Relaxed structures from a DFT study of the reaction O-Ta(NtBu)(NEt2)2* + H2O → O-Ta(NtBu)(NEt2)(OH)* + HNEt2 (co-reactant's ligand exchange; following O-H* + Ta(NtBu)(NEt2)3 → O-Ta(NtBu)(NEt2)2* + HNEt2; the grafted Ta is bonded to one O and one OH of the surface) on hydroxylated hexagonal La2O3(0001), with 10.0 OH per nm²

They can include metastable forms and reference structures, such as a clean host or a free molecule. Learned potentials proposed many of the starting structures, and made any amorphous part.

A slab (C8H31La36N2O61Ta), relaxed in r2SCAN+rVV10 with the first 45 atoms held:
139
Lattice="11.7859 0 0 -5.893 10.2069 0 0 0 30" pbc="T T F"
O 1.963 1.134 6
O 5.892 1.134 6
O 9.82 1.134 6
O -0.001 4.536 6
O 3.927 4.536 6
O 7.856 4.536 6
O -1.966 7.938 6
O 1.963 7.938 6
O 5.892 7.938 6
La -0.001 2.267 6.603
La 3.928 2.267 6.603
La 7.856 2.267 6.603
La -1.965 5.67 6.603
La 1.963 5.67 6.603
La 5.892 5.67 6.603
La -3.93 9.072 6.603
La -0.001 9.072 6.603
La 3.928 9.072 6.603
O 3.926 0 8.106
O 7.855 0 8.106
O 11.784 0 8.106
O 1.962 3.402 8.106
O 5.891 3.402 8.106
O 9.82 3.402 8.106
O -0.002 6.805 8.106
O 3.926 6.805 8.106
O 7.855 6.805 8.106
La 1.96 1.131 9.585
La 5.888 1.131 9.585
La 9.817 1.131 9.585
La -0.005 4.533 9.585
La 3.924 4.533 9.585
La 7.853 4.533 9.585
La -1.969 7.936 9.585
La 1.96 7.936 9.585
La 5.888 7.936 9.585
O -0.004 2.265 10.241
O 3.924 2.265 10.241
O 7.853 2.265 10.241
O -1.968 5.668 10.241
O 1.96 5.668 10.241
O 5.889 5.668 10.241
O -3.933 9.07 10.241
O -0.004 9.07 10.241
O 3.924 9.07 10.241
O 5.88 1.045 12.023
O 1.887 1.155 12.043
O 9.893 1.18 12.048
O 5.887 7.935 11.965
O 3.968 4.573 12.1
O 7.783 4.581 12.081
O -1.919 7.881 12.112
O 1.948 7.905 12.13
O -0.001 4.556 12.266
La 0.001 9.062 12.645
La 3.897 2.219 12.672
La 7.858 2.229 12.683
La -2.062 5.637 12.749
La 5.883 5.78 12.739
La -0.001 2.243 12.815
La 2.042 5.642 12.757
La -3.962 9.073 12.757
La 3.993 9.114 12.75
O 5.844 2.817 14.16
O 2.491 3.168 14.342
O -4.039 7.141 14.316
O 4.046 7.321 14.332
O 6.042 9.85 14.252
O 3.656 0.164 14.435
O 8.119 0.286 14.422
O 9.166 3.262 14.358
H 5.868 3.672 14.661
O 0.028 8.66 14.974
O 1.753 5.786 15.138
O -1.666 5.868 15.116
O 5.825 5.206 15.235
O -0.119 2.339 15.35
La 5.876 0.794 15.651
La 1.93 1.308 15.739
La 8.048 4.753 15.802
La 5.896 7.842 15.751
La 9.596 1.452 15.911
La 3.685 4.562 15.902
La 2.096 7.981 15.898
La -1.974 7.994 15.953
La -0.003 4.626 16.166
O 4.178 2.251 16.745
O 7.349 2.509 16.709
O 4.317 9.465 16.822
O -4.023 9.414 16.929
O 3.885 6.614 17.239
O 0.032 6.886 17.222
O 7.887 6.672 17.309
O 1.798 3.529 17.383
O -1.945 3.689 17.369
O 1.476 9.791 17.388
H 7.101 2.49 17.642
O -1.132 9.78 17.632
H 4.392 2.16 17.686
H -4.078 8.913 17.749
H 3.957 9.315 17.704
H -1.932 10.193 17.972
H 0.109 7.292 18.105
H 3.888 6.725 18.194
H 2.091 3.332 18.276
H 9.601 3.659 18.298
H 7.977 6.58 18.262
H 8.608 1.616 18.743
H -1.637 6.415 19.047
Ta 0.565 9.883 19.042
O 5.531 1.44 19.351
H 9.966 0.964 19.641
H 0.71 5.689 19.632
C 8.918 1.291 19.745
H 3.125 7.832 19.92
N 0.155 8.311 19.856
H 4.519 8.938 19.93
C -1.771 6.833 20.048
H -2.424 7.708 19.98
N 8.077 0.18 20.157
H 5.752 1.898 20.166
H 9.598 3.259 20.4
C 3.735 8.488 20.546
C -0.413 7.251 20.641
C 8.866 2.497 20.684
H 7.873 2.954 20.674
C 0.526 6.035 20.652
H -2.255 6.084 20.681
H 1.485 6.308 21.099
H 0.098 5.211 21.232
C 2.829 9.552 21.164
H 4.224 7.882 21.314
H 9.088 2.203 21.711
H 2.058 9.056 21.755
H 3.413 10.172 21.858
C -0.641 7.73 22.082
H -1.31 8.593 22.086
H 0.303 8.03 22.539
H -1.084 6.941 22.697

A slab (C8H31La36N2O61Ta), relaxed in r2SCAN+rVV10 with the first 45 atoms held:
139
Lattice="11.7859 0 0 -5.893 10.2069 0 0 0 30" pbc="T T F"
O 1.963 1.134 6
O 5.892 1.134 6
O 9.82 1.134 6
O -0.001 4.536 6
O 3.927 4.536 6
O 7.856 4.536 6
O -1.966 7.938 6
O 1.963 7.938 6
O 5.892 7.938 6
La -0.001 2.267 6.603
La 3.928 2.267 6.603
La 7.856 2.267 6.603
La -1.965 5.67 6.603
La 1.963 5.67 6.603
La 5.892 5.67 6.603
La -3.93 9.072 6.603
La -0.001 9.072 6.603
La 3.928 9.072 6.603
O 3.926 0 8.106
O 7.855 0 8.106
O 11.784 0 8.106
O 1.962 3.402 8.106
O 5.891 3.402 8.106
O 9.82 3.402 8.106
O -0.002 6.805 8.106
O 3.926 6.805 8.106
O 7.855 6.805 8.106
La 1.96 1.131 9.585
La 5.888 1.131 9.585
La 9.817 1.131 9.585
La -0.005 4.533 9.585
La 3.924 4.533 9.585
La 7.853 4.533 9.585
La -1.969 7.936 9.585
La 1.96 7.936 9.585
La 5.888 7.936 9.585
O -0.004 2.265 10.241
O 3.924 2.265 10.241
O 7.853 2.265 10.241
O -1.968 5.668 10.241
O 1.96 5.668 10.241
O 5.889 5.668 10.241
O -3.933 9.07 10.241
O -0.004 9.07 10.241
O 3.924 9.07 10.241
O 5.879 1.046 12.025
O 1.885 1.155 12.042
O 9.892 1.179 12.048
O 5.887 7.933 11.966
O 3.967 4.575 12.102
O 7.783 4.581 12.08
O -1.916 7.882 12.113
O 1.948 7.907 12.129
O 0.001 4.555 12.265
La 0.002 9.063 12.645
La 3.894 2.22 12.671
La 7.86 2.23 12.684
La -2.06 5.636 12.746
La 5.883 5.778 12.737
La -0.003 2.242 12.818
La 2.041 5.645 12.759
La -3.961 9.073 12.754
La 3.994 9.115 12.753
O 5.837 2.824 14.157
O 6.048 9.847 14.247
O 2.482 3.168 14.339
O -4.033 7.138 14.316
O 4.045 7.325 14.339
O 3.657 0.163 14.433
O 8.119 0.293 14.427
O 9.174 3.267 14.353
H 5.87 3.677 14.662
O 0.037 8.668 14.979
O 1.757 5.792 15.141
O -1.654 5.87 15.11
O 5.829 5.21 15.236
O -0.121 2.334 15.358
La 5.873 0.798 15.648
La 1.927 1.305 15.74
La 5.901 7.841 15.747
La 8.055 4.763 15.796
La 9.588 1.457 15.921
La 3.687 4.559 15.894
La -1.97 7.995 15.945
La 2.096 7.986 15.918
La 0.002 4.625 16.163
O 4.173 2.248 16.746
O 7.347 2.521 16.675
O 4.317 9.46 16.804
O -4.028 9.41 16.926
O 3.883 6.606 17.247
O 0.037 6.892 17.216
O 7.911 6.675 17.315
O 1.801 3.534 17.384
O -1.95 3.697 17.37
O 1.479 9.822 17.413
H 7.143 2.485 17.616
O -1.144 9.773 17.628
H 4.381 2.156 17.689
H -4.072 8.894 17.737
H 4.011 9.297 17.704
H -1.945 10.192 17.96
H 0.112 7.301 18.098
H 3.881 6.651 18.207
H 2.102 3.329 18.273
H 9.629 3.654 18.307
H -3.769 6.565 18.265
Ta 0.533 9.894 19.048
H 9.579 1.131 19.085
H -1.567 6.347 19.07
H 8.094 2.058 19.187
O 5.445 1.42 19.371
H 0.821 5.692 19.565
H 3.569 8.22 19.646
C 8.762 1.422 19.778
N 0.186 8.295 19.837
H 4.728 9.509 20.03
C -1.676 6.742 20.083
H -2.368 7.589 20.058
N 7.999 0.262 20.209
H 5.651 1.877 20.19
H 9.809 3.187 20.476
C 3.976 8.836 20.453
C 0.674 6.031 20.594
C -0.314 7.208 20.63
H -2.103 5.963 20.722
C 9.361 2.28 20.891
H 1.643 6.346 20.99
C 2.831 9.595 21.122
H 0.312 5.19 21.193
H 4.484 8.18 21.164
H 10.148 1.756 21.433
H 2.118 8.872 21.515
H 8.591 2.573 21.608
H 3.22 10.157 21.982
C -0.51 7.666 22.084
H -1.211 8.502 22.118
H 0.436 7.998 22.513
H -0.902 6.855 22.704

A slab (C8H31La36N2O61Ta), relaxed in r2SCAN+rVV10 with the first 45 atoms held:
139
Lattice="11.7859 0 0 -5.893 10.2069 0 0 0 30" pbc="T T F"
O 1.963 1.134 6
O 5.892 1.134 6
O 9.82 1.134 6
O -0.001 4.536 6
O 3.927 4.536 6
O 7.856 4.536 6
O -1.966 7.938 6
O 1.963 7.938 6
O 5.892 7.938 6
La -0.001 2.267 6.603
La 3.928 2.267 6.603
La 7.856 2.267 6.603
La -1.965 5.67 6.603
La 1.963 5.67 6.603
La 5.892 5.67 6.603
La -3.93 9.072 6.603
La -0.001 9.072 6.603
La 3.928 9.072 6.603
O 3.926 0 8.106
O 7.855 0 8.106
O 11.784 0 8.106
O 1.962 3.402 8.106
O 5.891 3.402 8.106
O 9.82 3.402 8.106
O -0.002 6.805 8.106
O 3.926 6.805 8.106
O 7.855 6.805 8.106
La 1.96 1.131 9.585
La 5.888 1.131 9.585
La 9.817 1.131 9.585
La -0.005 4.533 9.585
La 3.924 4.533 9.585
La 7.853 4.533 9.585
La -1.969 7.936 9.585
La 1.96 7.936 9.585
La 5.888 7.936 9.585
O -0.004 2.265 10.241
O 3.924 2.265 10.241
O 7.853 2.265 10.241
O -1.968 5.668 10.241
O 1.96 5.668 10.241
O 5.889 5.668 10.241
O -3.933 9.07 10.241
O -0.004 9.07 10.241
O 3.924 9.07 10.241
O 5.874 1.046 12.036
O 1.886 1.154 12.044
O 9.901 1.183 12.039
O 5.884 7.931 11.971
O 3.959 4.579 12.104
O 7.785 4.589 12.071
O -1.914 7.874 12.115
O 1.951 7.898 12.121
O 0.001 4.56 12.266
La 0.008 9.055 12.641
La 3.891 2.224 12.665
La 7.865 2.234 12.672
La 5.886 5.774 12.732
La 3.985 9.119 12.75
La -0.003 2.249 12.816
La -2.064 5.632 12.764
La 2.036 5.645 12.775
La -3.958 9.067 12.753
O 5.849 2.861 14.15
O 8.12 0.295 14.347
O 2.489 3.152 14.341
O 9.162 3.271 14.347
O -4.028 7.127 14.311
O 6.062 9.848 14.261
O 3.66 0.139 14.42
O 4.016 7.344 14.353
H 5.861 3.723 14.647
O 0.049 8.632 14.973
O -1.659 5.849 15.148
O 5.813 5.217 15.239
O 1.74 5.76 15.179
O -0.136 2.341 15.358
La 5.875 0.808 15.564
La 1.901 1.277 15.718
La 5.899 7.822 15.746
La 8.037 4.728 15.82
La 9.565 1.427 15.904
La 3.676 4.526 15.916
La -1.958 7.98 15.948
La 2.104 7.966 15.932
La -0.022 4.603 16.222
O 4.148 2.173 16.725
O 7.31 2.525 16.713
O 4.343 9.45 16.811
O -3.971 9.398 16.93
O 3.897 6.591 17.239
O 1.518 9.959 17.21
O 7.912 6.673 17.323
O 0.012 6.898 17.29
O 1.805 3.515 17.393
O -1.981 3.62 17.386
H 7.534 2.357 17.641
H 4.351 2.088 17.671
H -4.049 8.861 17.724
H 4.031 9.354 17.718
O -1.044 9.731 17.682
H -1.85 10.171 17.972
H 3.852 6.639 18.198
H 0.08 7.334 18.151
H 2.09 3.243 18.269
H 9.556 3.424 18.294
H 7.975 6.514 18.269
Ta 0.658 10.178 18.887
H 4.158 3.895 19.032
H 2.583 0.796 19.051
O 8.079 1.204 19.314
H 1.848 6.288 19.3
H 6.513 3.044 19.476
N 5.26 1.413 19.726
H -0.599 6.384 19.948
N 0.788 8.707 19.917
C 4.617 3.856 20.025
C 2.746 1.159 20.071
H 2.502 2.222 20.091
C 5.674 2.755 20.112
H 8.19 1.485 20.226
H 5.075 4.83 20.22
H 3.037 7.264 20.198
C 2.11 6.688 20.283
C 4.174 0.879 20.552
H -1.604 9.997 20.615
H 2.024 0.645 20.712
H 3.82 3.721 20.757
C 0.989 7.602 20.805
C -0.311 6.79 20.921
H 2.287 5.85 20.963
H 6.058 2.753 21.15
H -1.118 7.43 21.282
H 4.278 1.249 21.586
H -0.191 5.956 21.619
H 2.296 8.725 22.115
C 1.378 8.137 22.19
H 0.588 8.785 22.573
H 1.541 7.323 22.902

A slab (C8H31La36N2O61Ta), relaxed in r2SCAN+rVV10 with the first 45 atoms held:
139
Lattice="11.7859 0 0 -5.893 10.2069 0 0 0 30" pbc="T T F"
O 1.963 1.134 6
O 5.892 1.134 6
O 9.82 1.134 6
O -0.001 4.536 6
O 3.927 4.536 6
O 7.856 4.536 6
O -1.966 7.938 6
O 1.963 7.938 6
O 5.892 7.938 6
La -0.001 2.267 6.603
La 3.928 2.267 6.603
La 7.856 2.267 6.603
La -1.965 5.67 6.603
La 1.963 5.67 6.603
La 5.892 5.67 6.603
La -3.93 9.072 6.603
La -0.001 9.072 6.603
La 3.928 9.072 6.603
O 3.926 0 8.106
O 7.855 0 8.106
O 11.784 0 8.106
O 1.962 3.402 8.106
O 5.891 3.402 8.106
O 9.82 3.402 8.106
O -0.002 6.805 8.106
O 3.926 6.805 8.106
O 7.855 6.805 8.106
La 1.96 1.131 9.585
La 5.888 1.131 9.585
La 9.817 1.131 9.585
La -0.005 4.533 9.585
La 3.924 4.533 9.585
La 7.853 4.533 9.585
La -1.969 7.936 9.585
La 1.96 7.936 9.585
La 5.888 7.936 9.585
O -0.004 2.265 10.241
O 3.924 2.265 10.241
O 7.853 2.265 10.241
O -1.968 5.668 10.241
O 1.96 5.668 10.241
O 5.889 5.668 10.241
O -3.933 9.07 10.241
O -0.004 9.07 10.241
O 3.924 9.07 10.241
O 5.879 1.045 12.023
O 1.886 1.157 12.046
O 9.891 1.179 12.047
O 5.888 7.934 11.964
O 3.97 4.573 12.098
O 7.784 4.581 12.084
O -1.92 7.883 12.113
O 1.946 7.903 12.132
O -0.001 4.557 12.266
La 0.001 9.062 12.645
La 3.898 2.22 12.673
La 7.859 2.228 12.681
La -2.061 5.638 12.749
La 5.883 5.78 12.738
La -0.004 2.243 12.815
La 2.044 5.641 12.757
La -3.965 9.075 12.757
La 3.995 9.113 12.752
O 5.849 2.816 14.16
O 6.026 9.846 14.247
O 2.499 3.176 14.343
O -4.039 7.148 14.317
O 4.047 7.312 14.33
O 3.653 0.17 14.438
O 8.122 0.279 14.422
O 9.176 3.259 14.353
H 5.868 3.672 14.661
O 0.024 8.663 14.975
O 1.749 5.792 15.138
O -1.667 5.868 15.117
O 5.829 5.203 15.236
O -0.108 2.341 15.347
La 5.878 0.795 15.653
La 1.942 1.319 15.746
La 8.05 4.746 15.802
La 5.897 7.843 15.751
La 9.608 1.448 15.901
La 3.687 4.572 15.901
La 2.094 7.984 15.897
La -1.978 7.996 15.952
La -0.003 4.629 16.165
O 4.185 2.26 16.744
O 7.361 2.502 16.705
O 4.314 9.462 16.823
O -4.029 9.416 16.926
O 3.883 6.618 17.243
O 0.027 6.887 17.223
O 7.885 6.666 17.304
O 1.8 3.531 17.383
O -1.94 3.683 17.367
O 1.469 9.787 17.395
H 7.13 2.481 17.642
O -1.138 9.783 17.632
H 4.4 2.168 17.686
H 3.952 9.315 17.705
H -4.084 8.931 17.756
H -1.936 10.198 17.974
H 0.102 7.292 18.106
H 3.883 6.731 18.198
H 2.095 3.343 18.278
H 9.604 3.65 18.296
H 7.98 6.585 18.257
H 8.632 1.585 18.736
H -1.664 6.433 19.033
Ta 0.556 9.88 19.046
O 5.518 1.436 19.352
H 0.668 5.684 19.621
H 9.968 0.944 19.674
C 8.92 1.277 19.749
N 0.135 8.312 19.862
C -1.801 6.848 20.035
H -2.446 7.729 19.967
H 3.099 7.817 19.958
H 4.495 8.92 19.958
N 8.067 0.176 20.163
H 5.748 1.9 20.161
H 9.598 3.252 20.39
H 7.865 2.962 20.628
C 0.487 6.027 20.643
C -0.443 7.25 20.637
C 3.71 8.478 20.579
C 8.853 2.498 20.668
H -2.297 6.099 20.66
H 1.448 6.29 21.092
H 0.052 5.204 21.219
C 2.805 9.552 21.182
H 4.196 7.881 21.355
H 9.049 2.217 21.704
H 2.027 9.067 21.772
H 3.388 10.175 21.876
C -0.673 7.719 22.081
H -1.337 8.586 22.091
H 0.273 8.009 22.543
H -1.121 6.927 22.687

A slab (C8H31La36N2O61Ta), relaxed in r2SCAN+rVV10 with the first 45 atoms held:
139
Lattice="11.7859 0 0 -5.893 10.2069 0 0 0 30" pbc="T T F"
O 1.963 1.134 6
O 5.892 1.134 6
O 9.82 1.134 6
O -0.001 4.536 6
O 3.927 4.536 6
O 7.856 4.536 6
O -1.966 7.938 6
O 1.963 7.938 6
O 5.892 7.938 6
La -0.001 2.267 6.603
La 3.928 2.267 6.603
La 7.856 2.267 6.603
La -1.965 5.67 6.603
La 1.963 5.67 6.603
La 5.892 5.67 6.603
La -3.93 9.072 6.603
La -0.001 9.072 6.603
La 3.928 9.072 6.603
O 3.926 0 8.106
O 7.855 0 8.106
O 11.784 0 8.106
O 1.962 3.402 8.106
O 5.891 3.402 8.106
O 9.82 3.402 8.106
O -0.002 6.805 8.106
O 3.926 6.805 8.106
O 7.855 6.805 8.106
La 1.96 1.131 9.585
La 5.888 1.131 9.585
La 9.817 1.131 9.585
La -0.005 4.533 9.585
La 3.924 4.533 9.585
La 7.853 4.533 9.585
La -1.969 7.936 9.585
La 1.96 7.936 9.585
La 5.888 7.936 9.585
O -0.004 2.265 10.241
O 3.924 2.265 10.241
O 7.853 2.265 10.241
O -1.968 5.668 10.241
O 1.96 5.668 10.241
O 5.889 5.668 10.241
O -3.933 9.07 10.241
O -0.004 9.07 10.241
O 3.924 9.07 10.241
O 5.869 1.042 12.018
O 1.891 1.156 12.045
O 9.891 1.184 12.034
O 5.888 7.938 11.959
O 3.964 4.564 12.107
O 7.777 4.574 12.08
O -1.915 7.884 12.125
O 1.947 7.902 12.109
O 0.013 4.569 12.298
La 3.9 2.219 12.678
La 7.851 2.221 12.682
La -2.066 5.63 12.737
La 5.877 5.785 12.735
La -3.971 9.073 12.741
La 0.016 9.062 12.66
La 3.981 9.113 12.748
La -0.008 2.245 12.796
La 2.062 5.666 12.781
O 5.839 2.77 14.194
O 9.213 3.26 14.323
O -4.029 7.147 14.304
O 4.051 7.287 14.287
O 6.014 9.86 14.262
O 8.151 0.251 14.363
O 2.493 3.152 14.366
O 3.609 0.083 14.456
H 5.877 3.648 14.655
O 0.047 8.616 14.985
O -1.665 5.855 15.11
O 5.849 5.175 15.202
O 1.77 5.788 15.193
O -0.106 2.331 15.331
La 5.88 0.755 15.729
La 1.914 1.262 15.727
La 5.876 7.806 15.745
La 9.615 1.389 15.843
La 8.064 4.721 15.796
La -2.035 8.003 15.848
La 3.705 4.537 15.918
La 2.126 7.985 15.997
La 0 4.582 16.078
O 7.429 2.482 16.62
O 4.152 2.197 16.772
O 4.281 9.416 16.842
O -4.037 9.409 16.971
O 4.071 6.543 17.196
O 7.881 6.681 17.262
O -0.022 7.039 17.292
O 1.353 9.884 17.293
O 1.792 3.569 17.405
O -1.911 3.668 17.379
H 7.461 2.341 17.571
H 4.103 2.054 17.723
H -4.118 8.794 17.707
H 3.935 9.259 17.731
O -1.212 9.643 17.741
H 3.801 6.939 18.032
H 7.913 6.551 18.214
H -0.209 6.771 18.204
H -2.072 9.775 18.155
H 1.941 3.417 18.341
H -2.066 3.611 18.326
O 2.236 8.038 18.833
Ta 0.44 9.026 18.874
H 8.071 1.222 18.985
H 6.076 2.831 19.042
H -2.101 5.955 19.174
H 2.181 7.288 19.434
H 7.582 3.599 19.585
H 0.266 5.255 19.707
C 6.849 2.818 19.817
C 7.519 1.444 19.904
N -0.375 7.863 20.039
N 6.597 0.342 20.139
C -2.236 6.296 20.205
H -2.942 7.132 20.206
H 8.268 1.474 20.712
C 0.099 5.581 20.74
H 3.929 0.052 20.799
H 6.377 3.087 20.762
H -2.668 5.478 20.79
C -0.891 6.758 20.789
H 4.343 1.775 20.866
H 1.06 5.885 21.162
H -0.268 4.723 21.311
C 5.946 0.424 21.45
C 4.474 0.811 21.366
H 0.131 9.661 21.943
H 6.482 1.15 22.074
C -1.103 7.166 22.254
H -1.79 8.011 22.313
H 4.028 0.877 22.362
H -0.153 7.465 22.701
H -1.516 6.339 22.84
